{"formula": "Ba₄PtTi₃O₁₂ (barium platinum titanium oxide)", "sg": "#156", "xc": "DFT (r2SCAN)", "average QTAIM charge of Ba [e]": 1.60, "average QTAIM charge of Pt [e]": 1.55, "average QTAIM charge of Ti [e]": 2.30, "average QTAIM charge of O [e]": -1.24}
{"formula": "NiIrSb", "sg": "P4/nmm", "xc": "DFT (r2SCAN)", "calculated energy gap including spin-orbit interaction [eV]": 0.00}
{"formula": "Mg-Ag-Zn compound MgAgZn₂", "sg": "#99", "xc": "DFT (r2SCAN)", "unscreened free-carrier plasma energy ħω_p [eV]": 7.31, "minimum unscreened plasma energy over polarizations [eV]": 6.55, "position of the lowest plasmon resonance [eV]": 10.82, "negative of the ratio of the real to the imaginary part of the permittivity at 633 nm": 0.83, "percentage of solar radiation absorbed by an opaque slab [%]": 21, "visible light transmittance of a 10 nm film [%]": 12}
{"formula": "YZr2Al2", "sg": "P4/mbm", "xc": "DFT (r2SCAN)", "electronic DOS at the Fermi energy [per eV per atom]": 0.81}